Relaxed structures from a DFT study of these cases:
- a Ga dangling bond (backed by three N) with Si in place of the Ga near the interface of SiO2 on GaN(1-100)
- a Ga dangling bond (backed by three N) near the interface of SiO2 on GaN(1-100)

They can include metastable forms and reference structures, such as a clean host or a free molecule. Learned potentials proposed many of the starting structures, and made any amorphous part.

A periodic cell (Ga79H3N80O70Si36, charge +1, net moment 1 μB), relaxed in r2SCAN:
268
Lattice="12.7344 0 0 0 10.3688 0 -0.7418 0.9081 25.2844" pbc="T T T"
N 10.896 4.707 0.42
Ga 10.907 2.733 0.595
N 4.573 4.842 0.626
Ga 1.395 8.043 0.6
N 10.854 9.892 0.647
N 1.464 10.033 0.602
Ga 1.406 2.795 0.685
N 7.715 4.612 0.701
N 1.397 4.748 0.672
Ga 10.934 7.939 0.653
Ga 7.742 8.018 0.697
Ga 4.595 2.885 0.801
Ga 4.553 8.062 0.807
N 4.624 10.016 0.835
Ga 7.735 2.701 0.948
N 7.701 9.986 0.911
Ga 12.522 0.238 1.493
Ga 9.34 5.365 1.546
Ga 12.483 5.426 1.47
N 12.513 2.189 1.578
Ga 6.171 5.427 1.65
Ga 2.97 5.481 1.592
N 9.346 7.313 1.634
N 12.552 7.377 1.592
Ga 9.351 0.212 1.726
Ga 2.986 0.282 1.692
N 2.984 2.234 1.688
N 9.408 2.157 1.732
N 2.921 7.422 1.677
N 6.162 7.37 1.691
Ga 6.151 0.268 1.841
N 6.113 2.208 1.838
Ga 12.512 2.824 3.414
N 2.973 4.812 3.439
N 9.35 4.775 3.426
N 12.506 4.787 3.355
Ga 12.533 8.008 3.424
N 12.529 9.972 3.381
Ga 9.375 2.823 3.523
Ga 2.969 2.856 3.502
N 6.154 4.803 3.499
Ga 2.942 8.026 3.502
Ga 6.161 8 3.525
Ga 9.353 7.971 3.469
N 9.354 9.929 3.535
N 2.967 9.983 3.507
Ga 6.151 2.854 3.609
N 6.152 9.949 3.62
Ga 1.353 5.43 4.337
Ga 10.948 5.42 4.348
Ga 10.966 0.224 4.384
Ga 1.352 0.251 4.369
N 1.358 2.207 4.386
N 10.965 2.181 4.42
Ga 4.549 5.445 4.4
Ga 7.771 5.423 4.392
N 1.357 7.381 4.422
N 4.54 7.39 4.433
N 7.765 7.367 4.431
N 10.961 7.37 4.399
Ga 4.542 0.249 4.457
Ga 7.773 0.229 4.457
N 4.538 2.203 4.465
N 7.777 2.188 4.457
Ga 1.362 2.839 6.216
Ga 10.943 2.831 6.239
N 1.364 4.794 6.2
N 4.56 4.799 6.248
N 7.763 4.787 6.243
N 10.939 4.788 6.211
Ga 10.957 8.009 6.237
N 1.367 9.976 6.222
N 10.954 9.964 6.239
Ga 4.555 2.846 6.272
Ga 7.77 2.834 6.273
Ga 1.37 8.02 6.251
Ga 4.548 8.02 6.267
Ga 7.761 8.011 6.261
N 4.548 9.97 6.283
N 7.761 9.963 6.292
Ga 2.951 5.437 7.135
Ga 12.52 5.43 7.149
N 2.951 2.199 7.154
N 6.163 2.198 7.175
N 9.359 2.194 7.194
N 12.523 2.193 7.168
Ga 6.166 5.431 7.153
Ga 9.358 5.423 7.158
N -0.196 7.382 7.219
N 2.952 7.389 7.214
N 6.147 7.381 7.18
N 9.367 7.375 7.17
Ga -0.204 10.608 7.162
Ga 2.948 10.614 7.151
Ga 6.153 10.61 7.163
Ga 9.367 10.607 7.165
Ga -0.227 2.844 8.982
Ga 6.173 2.849 8.991
Ga 9.346 2.837 9.024
Ga 2.961 2.852 8.961
N -0.216 4.799 9.005
N 2.953 4.806 8.981
N 6.168 4.8 9.006
N 9.354 4.787 9.012
Ga 6.146 8.013 9.011
Ga 9.371 8.017 8.994
N -0.195 9.965 9.018
N 2.957 9.97 8.995
N 6.142 9.966 9.005
N 9.357 9.974 9.009
Ga -0.182 8.013 9.065
Ga 2.954 8.021 9.059
N 1.375 2.181 9.868
N 4.564 2.189 9.87
Ga 4.557 5.442 9.882
Ga 7.769 5.409 9.945
Ga 1.371 5.457 9.92
N 7.764 7.362 9.874
Ga 1.388 10.598 9.913
Ga 4.548 10.609 9.876
Ga 7.741 10.63 9.881
Ga 10.949 10.614 9.921
N 7.742 2.216 9.963
N 10.937 2.203 9.954
Ga 10.931 5.414 9.96
N 4.548 7.401 10.003
N 10.953 7.368 9.964
N 1.403 7.412 10.112
Ga 1.366 2.857 11.639
Ga 4.571 2.835 11.661
N 1.37 4.807 11.731
N 4.551 4.782 11.688
Ga 7.768 8.032 11.655
N 7.703 9.981 11.684
N 10.977 9.952 11.744
Ga 7.723 2.841 11.818
Ga 10.939 2.852 11.785
N 7.782 4.783 11.818
N 10.913 4.798 11.82
Ga 10.96 7.998 11.783
N 1.508 9.976 11.823
N 4.433 10 11.77
Ga 4.557 8.005 11.861
Ga 1.43 7.989 12.04
N 2.955 2.055 12.511
N -0.158 2.14 12.619
N 6.233 7.342 12.626
Si 2.978 10.62 12.583
Ga 9.328 10.584 12.599
N 6.09 2.143 12.726
N 9.34 2.147 12.652
Ga 2.983 5.383 12.673
Ga 6.14 5.373 12.671
N 9.318 7.43 12.66
Ga -0.196 10.556 12.727
Ga 6.141 10.563 12.692
Ga -0.21 5.356 12.774
Ga 9.346 5.447 12.824
N -0.23 7.322 12.917
N 3.093 7.347 13.107
H 9.369 2.414 13.639
O 2.88 4.327 14.113
Si 2.893 2.75 14.181
O 5.924 4.404 14.197
O 6.07 9.55 14.196
O 9.147 9.788 14.196
Si 0.038 2.735 14.262
Si 5.751 2.825 14.341
O -0.138 4.321 14.273
Si 6.362 7.978 14.277
Si 9.215 8.192 14.267
O -0.161 9.606 14.278
Si 12.165 8.074 14.531
O 9.502 5.06 14.594
O 1.502 2.192 14.774
O 4.281 2.256 14.814
Si 3.608 7.498 14.89
O 7.823 7.612 14.898
O 10.612 7.786 14.942
O 11.631 1.912 15.048
O 5.191 7.113 14.976
O 6.686 2.156 15.43
O 3.605 8.973 15.609
O 2.834 6.432 15.818
O 0.162 7.365 15.769
Si 9.377 4.726 16.167
O 7.907 4.154 16.479
Si 11.365 2.29 16.602
O 10.392 3.545 16.598
Si 7.285 2.722 16.823
O 8.262 1.499 17.134
O 0.049 2.71 17.237
Si 3.869 9.211 17.234
O 9.628 5.889 17.253
O 10.78 1.034 17.421
Si 0.096 7.597 17.392
Si 2.785 6.426 17.462
O 0.391 9.181 17.552
O 2.769 10.334 17.621
O 1.251 6.601 17.94
O 3.629 7.742 17.89
O 5.267 9.668 17.942
O 6.306 2.99 18.058
O 3.432 5.118 18.146
Si 9.359 1.082 18.204
O 11.483 7.307 18.207
Si 1.424 10.007 18.47
Si 10.121 6.549 18.642
Si 0.434 2.52 18.799
O 9.022 10.021 18.786
O 0.806 0.98 19.073
O 1.645 3.488 19.094
O 8.934 7.512 19.148
O 9.401 2.241 19.334
Si 3.11 4.039 19.329
O 4.152 2.817 19.353
Si 5.738 2.577 19.507
O 1.83 9.002 19.642
Si 5.618 9.866 19.551
O 11.935 2.956 19.723
O 6.052 1.032 19.799
Si 8.539 8.908 19.835
O 10.443 5.604 19.939
O 6.918 8.987 20.002
Si 10.599 2.398 20.421
O 4.295 9.586 20.467
O 6.378 3.429 20.733
O 3.144 4.684 20.799
Si 2.912 8.783 20.805
O 10.91 0.911 20.939
O 3.324 7.242 20.867
O 8.171 5.325 21.16
O 5.49 5.842 21.219
O 9.405 9.119 21.208
Si 9.772 5.079 21.331
O 10.104 3.497 21.489
Si 6.691 4.795 21.54
Si 3.889 5.905 21.512
O 12.051 8.984 21.772
Si 10.71 9.916 21.785
O 2.059 9.148 22.119
O 10.357 5.766 22.712
Si 0.583 9.289 22.78
O 3.481 5.823 23.089
O 0.319 10.876 23.11
O 6.693 4.678 23.165
O 10.53 10.435 23.3
O 2.634 0.885 23.85
O 8.214 11.046 23.829
O 8.272 6.602 23.946
O 5.432 11.074 23.895
Si 9.879 6.469 24.102
O 5.633 6.825 24.135
O 0.557 8.43 24.148
Si 9.749 1.04 24.284
Si 1.098 1.288 24.258
Si 6.899 5.852 24.25
O 10.094 2.605 24.368
O 0.791 2.852 24.368
Si 4.039 6.635 24.36
O 10.441 7.931 24.371
Si 6.864 1.174 24.55
Si 4.033 1.304 24.504
O 4.077 2.9 24.546
O 3.478 8.115 24.52
H 7.054 8.727 24.475
O 6.958 2.747 24.67
H 0.687 5.994 24.989

A periodic cell (Ga79H3N80O70Si36, charge +2), relaxed in r2SCAN:
268
Lattice="12.7344 0 0 0 10.3688 0 -0.7418 0.9081 25.2844" pbc="T T T"
N 10.896 4.702 0.423
Ga 10.906 2.729 0.592
N 4.572 4.837 0.623
Ga 10.935 7.935 0.648
Ga 1.396 8.037 0.592
N 10.855 9.887 0.644
N 1.463 10.026 0.6
Ga 1.405 2.79 0.68
N 7.715 4.608 0.704
N 1.396 4.743 0.67
Ga 7.741 8.013 0.693
Ga 4.593 2.879 0.796
Ga 4.552 8.058 0.802
N 4.623 10.01 0.835
Ga 7.734 2.696 0.944
N 7.7 9.981 0.911
Ga 12.521 0.234 1.485
Ga 9.339 5.36 1.541
Ga 12.482 5.422 1.464
N 12.513 2.183 1.578
Ga 6.17 5.422 1.644
Ga 2.97 5.477 1.586
N 9.346 7.308 1.634
N 12.552 7.373 1.591
Ga 9.351 0.207 1.719
Ga 2.985 0.277 1.686
N 2.982 2.228 1.688
N 9.408 2.151 1.732
N 2.92 7.417 1.676
N 6.161 7.365 1.691
Ga 6.15 0.264 1.836
N 6.112 2.202 1.838
Ga 12.511 2.821 3.408
N 2.972 4.808 3.44
N 9.35 4.771 3.429
N 12.507 4.783 3.357
Ga 12.533 8.004 3.418
N 12.528 9.968 3.382
Ga 9.375 2.819 3.518
Ga 2.968 2.853 3.497
N 6.154 4.8 3.501
Ga 2.941 8.022 3.496
Ga 6.161 7.996 3.519
Ga 9.353 7.967 3.462
N 9.354 9.925 3.534
N 2.967 9.98 3.508
Ga 6.151 2.851 3.603
N 6.152 9.945 3.621
Ga 1.352 5.428 4.331
Ga 10.947 5.418 4.342
Ga 1.351 0.249 4.36
Ga 4.542 0.247 4.449
Ga 7.774 0.226 4.449
Ga 10.965 0.221 4.375
N 1.358 2.204 4.389
N 10.965 2.177 4.422
Ga 4.548 5.442 4.393
Ga 7.771 5.42 4.386
N 1.357 7.379 4.425
N 4.54 7.387 4.436
N 7.765 7.364 4.432
N 10.961 7.367 4.401
N 4.538 2.2 4.468
N 7.777 2.184 4.459
Ga 1.361 2.841 6.21
Ga 10.941 2.832 6.232
N 1.365 4.794 6.204
N 7.763 4.786 6.247
N 10.939 4.787 6.215
Ga 1.369 8.018 6.246
Ga 10.955 8.005 6.231
N 1.367 9.975 6.227
N 10.951 9.961 6.24
Ga 4.556 2.847 6.267
Ga 7.772 2.833 6.267
N 4.56 4.799 6.252
Ga 4.549 8.017 6.262
Ga 7.763 8.007 6.255
N 4.549 9.969 6.288
N 7.764 9.96 6.293
Ga 2.951 5.439 7.128
Ga 6.167 5.431 7.147
Ga 12.519 5.43 7.144
Ga 2.949 10.618 7.133
Ga 6.16 10.611 7.147
Ga 12.523 10.609 7.146
N -0.212 2.192 7.173
N 2.951 2.2 7.161
N 6.163 2.197 7.18
N 9.36 2.193 7.199
Ga 9.358 5.423 7.156
N -0.196 7.382 7.224
N 2.952 7.391 7.221
N 6.147 7.381 7.184
N 9.367 7.374 7.175
Ga 9.366 10.607 7.161
Ga 9.347 2.841 9.02
Ga -0.238 2.853 8.974
Ga 2.962 2.866 8.955
Ga 6.184 2.857 8.984
N -0.215 4.803 9.01
N 2.953 4.813 8.988
N 6.169 4.803 9.012
N 9.354 4.789 9.02
Ga 6.153 8.006 9.007
Ga 9.371 8.016 8.992
N -0.206 9.961 9.02
N 2.958 9.974 9.008
N 6.152 9.963 9.006
N 9.357 9.975 9.014
Ga -0.189 8.005 9.062
Ga 2.953 8.016 9.058
Ga 1.365 10.619 9.847
Ga 4.572 10.624 9.819
N 1.376 2.188 9.876
N 4.565 2.192 9.879
Ga 4.559 5.446 9.879
Ga 7.772 5.412 9.949
Ga 1.369 5.463 9.918
N 7.764 7.363 9.883
Ga 7.748 10.635 9.883
Ga 10.941 10.619 9.925
N 7.742 2.219 9.971
N 10.938 2.205 9.96
Ga 10.93 5.418 9.963
N 4.548 7.408 10.009
N 10.952 7.371 9.973
N 1.402 7.42 10.122
Ga 1.328 2.884 11.636
Ga 4.612 2.859 11.658
N 1.369 4.815 11.738
N 4.553 4.789 11.694
Ga 7.769 8.03 11.661
N 7.702 9.982 11.688
Ga 7.735 2.849 11.821
Ga 10.93 2.86 11.786
N 7.783 4.787 11.831
N 10.915 4.802 11.827
Ga 10.956 7.997 11.789
N 4.431 9.991 11.81
N 10.978 9.953 11.752
Ga 4.556 7.968 11.868
N 1.513 9.966 11.874
Ga 1.428 7.952 12.051
Si 2.973 10.715 12.253
N 2.957 2.036 12.507
N -0.162 2.144 12.625
N 6.231 7.344 12.638
Ga 9.328 10.587 12.606
N 6.096 2.145 12.734
N 9.341 2.149 12.661
Ga 2.983 5.377 12.681
Ga 6.147 5.373 12.689
N 9.317 7.436 12.67
Ga 6.18 10.577 12.723
Ga -0.219 5.358 12.792
Ga 9.35 5.453 12.836
Ga -0.229 10.571 12.759
N -0.232 7.324 12.927
N 3.09 7.34 13.105
H 9.371 2.417 13.649
O 2.881 4.3 14.107
Si 2.889 2.732 14.206
O 5.889 4.397 14.205
O 6.052 9.551 14.203
O 9.128 9.796 14.2
Si 0.035 2.731 14.275
O -0.106 4.318 14.283
Si 6.357 7.98 14.291
Si 9.21 8.2 14.278
O -0.133 9.605 14.286
Si 5.747 2.816 14.356
Si 12.169 8.078 14.547
O 9.545 5.074 14.598
O 1.5 2.151 14.762
O 4.275 2.209 14.799
Si 3.598 7.495 14.897
O 7.818 7.616 14.905
O 10.613 7.811 14.948
O 11.625 1.906 15.047
O 5.182 7.117 14.985
O 6.668 2.141 15.445
O 3.579 8.991 15.569
O 2.817 6.424 15.803
O 0.16 7.36 15.776
Si 9.397 4.723 16.17
O 7.924 4.135 16.425
Si 11.372 2.28 16.613
O 10.418 3.55 16.604
Si 7.301 2.717 16.825
O 8.279 1.493 17.117
O 0.07 2.682 17.224
Si 3.854 9.227 17.212
O 9.615 5.882 17.262
O 10.786 1.023 17.422
Si 0.087 7.597 17.404
Si 2.777 6.425 17.456
O 0.373 9.183 17.554
O 2.744 10.339 17.589
O 3.627 7.748 17.846
O 1.249 6.603 17.942
O 5.251 9.683 17.917
O 6.345 3.012 18.066
O 3.431 5.121 18.131
Si 9.362 1.07 18.203
O 11.473 7.299 18.207
Si 1.416 10.005 18.467
Si 10.114 6.541 18.653
Si 0.442 2.515 18.798
O 9.02 10.006 18.77
O 0.812 0.977 19.086
O 1.652 3.488 19.084
O 8.925 7.502 19.155
O 9.399 2.231 19.329
O 4.165 2.825 19.324
Si 3.116 4.041 19.319
Si 5.749 2.583 19.503
Si 5.612 9.871 19.532
O 1.841 8.988 19.619
O 11.93 2.955 19.699
O 6.057 1.033 19.774
Si 8.531 8.904 19.831
O 10.445 5.596 19.944
O 6.908 8.985 19.978
Si 10.602 2.391 20.414
O 4.29 9.595 20.447
O 6.375 3.422 20.742
O 3.154 4.685 20.787
Si 2.914 8.782 20.794
O 10.918 0.904 20.926
O 3.337 7.245 20.857
O 8.176 5.314 21.164
O 5.498 5.841 21.216
O 9.395 9.124 21.202
Si 9.776 5.067 21.335
O 10.111 3.486 21.486
Si 6.694 4.79 21.544
Si 3.897 5.906 21.505
O 12.046 8.977 21.767
Si 10.707 9.913 21.777
O 2.053 9.147 22.102
O 10.358 5.755 22.717
Si 0.58 9.283 22.772
O 3.486 5.822 23.081
O 0.316 10.869 23.106
O 6.692 4.676 23.169
O 10.528 10.434 23.292
O 2.632 0.875 23.849
O 8.213 11.039 23.829
O 5.43 11.066 23.894
O 8.274 6.601 23.951
Si 9.881 6.464 24.102
O 5.633 6.824 24.141
O 0.56 8.424 24.142
Si 9.748 1.037 24.278
Si 1.097 1.281 24.253
Si 6.9 5.851 24.251
O 10.093 2.602 24.367
O 0.791 2.845 24.367
Si 4.038 6.631 24.355
O 10.446 7.925 24.371
Si 6.863 1.168 24.547
Si 4.032 1.297 24.5
O 4.074 2.893 24.544
O 3.474 8.11 24.519
H 7.055 8.723 24.471
O 6.955 2.741 24.668
H 0.686 5.988 24.987

A periodic cell (Ga79H3N80O70Si36, charge +3, net moment 1 μB), relaxed in r2SCAN:
268
Lattice="12.7344 0 0 0 10.3688 0 -0.7418 0.9081 25.2844" pbc="T T T"
N 10.887 4.704 0.417
Ga 10.905 2.724 0.576
N 4.587 4.853 0.61
Ga 10.966 7.944 0.648
Ga 1.396 8.04 0.587
N 10.853 9.885 0.642
N 1.46 10.029 0.598
Ga 1.402 2.795 0.669
N 7.717 4.617 0.698
N 1.397 4.748 0.662
Ga 4.589 2.887 0.775
Ga 4.525 8.076 0.811
N 4.616 10.018 0.833
Ga 7.732 2.7 0.916
Ga 7.734 8.039 0.874
N 7.688 9.968 0.899
Ga 12.527 0.238 1.489
Ga 9.348 5.333 1.547
Ga 12.487 5.419 1.467
N 12.507 2.188 1.567
Ga 2.97 5.478 1.582
N 9.355 7.298 1.628
N 12.557 7.371 1.596
Ga 9.365 0.218 1.717
Ga 2.974 0.288 1.686
N 2.984 2.238 1.675
N 9.397 2.154 1.72
Ga 6.166 5.406 1.655
N 2.916 7.418 1.68
N 6.15 7.364 1.697
Ga 6.125 0.28 1.839
N 6.116 2.211 1.821
Ga 12.51 2.821 3.406
N 2.972 4.811 3.432
N 9.348 4.773 3.426
N 12.505 4.784 3.352
Ga 12.538 8.008 3.423
N 12.525 9.971 3.378
Ga 9.37 2.817 3.517
Ga 2.966 2.856 3.492
N 6.152 4.801 3.5
Ga 2.932 8.026 3.502
Ga 9.357 7.981 3.502
N 9.348 9.929 3.525
N 2.963 9.983 3.503
Ga 6.15 2.851 3.601
Ga 6.144 8.006 3.555
N 6.148 9.95 3.614
Ga 1.352 5.427 4.334
Ga 10.95 5.411 4.348
Ga 10.967 0.226 4.38
Ga 1.349 0.252 4.366
N 1.357 2.206 4.381
N 10.96 2.179 4.414
Ga 4.541 5.438 4.4
Ga 7.768 5.416 4.394
N 1.354 7.379 4.426
N 4.532 7.386 4.436
N 7.76 7.366 4.428
N 10.96 7.365 4.395
Ga 7.769 0.233 4.456
Ga 4.533 0.252 4.455
N 4.537 2.203 4.459
N 7.773 2.188 4.453
Ga 1.36 2.84 6.211
Ga 10.938 2.83 6.235
N 1.363 4.794 6.199
N 4.557 4.799 6.249
N 7.761 4.787 6.244
N 10.936 4.786 6.211
Ga 10.953 8.007 6.243
N 1.364 9.975 6.224
N 10.947 9.96 6.234
Ga 4.553 2.846 6.269
Ga 7.768 2.833 6.272
Ga 1.366 8.018 6.253
Ga 4.542 8.018 6.274
Ga 7.758 8.008 6.27
N 4.546 9.969 6.284
N 7.76 9.96 6.287
Ga 2.948 5.436 7.135
Ga 12.518 5.427 7.148
Ga 2.945 10.617 7.141
N 2.949 2.199 7.157
N 6.16 2.196 7.177
N 9.356 2.193 7.194
N 12.52 2.191 7.167
Ga 6.163 5.428 7.154
Ga 9.356 5.42 7.163
N -0.2 7.381 7.22
N 2.948 7.39 7.22
N 6.144 7.38 7.182
N 9.364 7.373 7.172
Ga 6.155 10.611 7.154
Ga 9.363 10.608 7.166
Ga 12.522 10.608 7.151
Ga -0.24 2.85 8.976
Ga 9.343 2.838 9.025
Ga 2.96 2.862 8.96
Ga 6.181 2.854 8.99
N -0.218 4.801 9.006
N 2.951 4.81 8.985
N 6.167 4.801 9.01
N 9.351 4.786 9.017
Ga 6.149 8.004 9.015
Ga 9.368 8.014 8.999
N -0.209 9.959 9.016
N 2.956 9.972 9.006
N 6.149 9.96 9.003
N 9.354 9.972 9.011
Ga -0.192 8.003 9.068
Ga 2.95 8.014 9.065
Ga 4.569 10.621 9.827
N 1.373 2.184 9.874
N 4.563 2.189 9.881
Ga 4.556 5.442 9.885
Ga 1.367 5.459 9.922
N 7.761 7.36 9.881
Ga 1.362 10.614 9.855
Ga 7.745 10.633 9.887
Ga 10.938 10.616 9.928
N 7.739 2.217 9.971
N 10.935 2.203 9.957
Ga 7.769 5.408 9.956
Ga 10.928 5.414 9.966
N 4.545 7.405 10.009
N 10.949 7.368 9.971
N 1.399 7.417 10.12
Ga 1.324 2.881 11.638
Ga 4.611 2.855 11.667
N 1.367 4.812 11.736
N 4.55 4.784 11.696
Ga 7.766 8.026 11.665
N 7.698 9.979 11.686
Ga 7.731 2.845 11.828
Ga 10.927 2.857 11.788
N 7.78 4.784 11.833
N 10.913 4.799 11.824
Ga 10.954 7.993 11.793
N 10.976 9.95 11.75
N 4.428 9.989 11.808
Ga 4.553 7.965 11.873
N 1.511 9.963 11.868
Ga 1.425 7.949 12.057
Si 2.97 10.713 12.254
N 2.953 2.034 12.505
N -0.167 2.141 12.625
N 6.229 7.339 12.638
Ga 9.326 10.583 12.606
N 6.096 2.141 12.744
N 9.34 2.144 12.66
Ga 2.98 5.374 12.685
Ga 6.144 5.369 12.695
N 9.314 7.434 12.669
Ga 6.18 10.574 12.729
Ga -0.222 5.356 12.794
Ga 9.349 5.452 12.839
Ga -0.233 10.569 12.761
N -0.235 7.321 12.927
N 3.086 7.338 13.105
H 9.373 2.408 13.648
O 2.874 4.297 14.109
Si 2.882 2.728 14.208
O 5.883 4.392 14.208
O 6.049 9.546 14.204
O 9.12 9.793 14.199
Si 0.03 2.729 14.276
O -0.107 4.316 14.281
Si 6.355 7.974 14.294
Si 9.207 8.198 14.279
O -0.13 9.602 14.285
Si 5.739 2.813 14.37
O 9.562 5.078 14.598
Si 12.168 8.077 14.55
O 1.493 2.144 14.76
O 4.266 2.201 14.798
Si 3.597 7.494 14.901
O 7.816 7.61 14.905
O 10.611 7.813 14.947
O 5.179 7.111 14.984
O 11.619 1.911 15.053
O 6.641 2.145 15.479
O 3.581 8.992 15.57
O 2.815 6.425 15.809
O 0.157 7.359 15.78
Si 9.402 4.729 16.17
O 7.928 4.14 16.41
Si 11.38 2.292 16.62
O 10.424 3.562 16.618
Si 7.308 2.73 16.837
O 8.293 1.506 17.115
O 0.082 2.699 17.223
Si 3.854 9.233 17.211
O 9.611 5.889 17.263
O 10.8 1.038 17.438
Si 0.086 7.601 17.408
Si 2.776 6.432 17.461
O 0.371 9.187 17.554
O 2.744 10.345 17.587
O 1.248 6.609 17.949
O 3.626 7.756 17.85
O 5.249 9.693 17.921
O 6.391 3.039 18.108
O 3.432 5.131 18.142
Si 9.368 1.074 18.203
O 11.473 7.304 18.215
Si 1.414 10.014 18.461
Si 10.114 6.544 18.652
Si 0.45 2.526 18.797
O 9.024 10.005 18.759
O 0.813 0.986 19.083
O 1.657 3.495 19.11
O 8.923 7.499 19.165
O 9.395 2.221 19.347
O 4.176 2.83 19.316
Si 3.125 4.045 19.324
Si 5.757 2.59 19.52
Si 5.612 9.878 19.532
O 1.837 9.004 19.623
O 11.93 2.963 19.693
O 6.059 1.039 19.789
Si 8.53 8.908 19.821
O 10.444 5.598 19.947
O 6.909 8.992 19.982
Si 10.611 2.391 20.412
O 4.294 9.597 20.455
O 6.352 3.421 20.788
O 3.189 4.682 20.799
Si 2.913 8.79 20.788
O 10.941 0.908 20.934
O 3.329 7.248 20.854
O 8.179 5.303 21.181
O 5.524 5.876 21.206
O 9.395 9.133 21.197
Si 9.779 5.06 21.331
O 10.126 3.484 21.494
Si 6.692 4.803 21.549
Si 3.921 5.921 21.488
O 12.046 8.965 21.77
Si 10.714 9.91 21.762
O 2.058 9.145 22.107
O 10.331 5.753 22.729
Si 0.582 9.274 22.767
O 3.563 5.843 23.083
O 0.308 10.859 23.109
O 6.676 4.733 23.191
O 10.521 10.422 23.286
O 2.625 0.881 23.846
O 8.197 10.967 23.846
O 5.423 11.035 23.895
O 8.267 6.699 23.974
Si 9.882 6.481 24.103
O 0.565 8.417 24.142
Si 1.087 1.282 24.246
O 5.675 6.944 24.185
Si 9.741 1.016 24.271
Si 6.904 5.906 24.259
O 10.045 2.587 24.358
O 0.781 2.846 24.36
Si 4.065 6.674 24.355
O 10.466 7.932 24.377
Si 6.851 1.159 24.525
Si 4.024 1.292 24.492
O 4.103 2.886 24.534
O 3.475 8.141 24.52
H 7.268 8.676 24.547
O 6.974 2.726 24.642
H 0.683 5.998 24.98
